Calculated properties

rhombohedral TaNbCN [#166]; PET-OMat-S (machine-learned potential) (remark: without LO-TO splitting); top zone-centre optical mode 696 1/cm